formula & symmetry & method & remark & formation energy [eV/atom] \\
\hline
In3GaAl4 & Pm & r2SCAN & - & 0.2 \\
MoGaSi & P3212 & RPBE & doubtful: it includes the strain energy of another functional's geometry & -0.3 \\
yttrium gallium oxide YGaO$_3$ & #167 & PBEsol & - & -2.8 \\
LiCa2Mg2B3N6 & Fmmm & LDA & doubtful: it includes the strain energy of another functional's geometry & -1.2 \\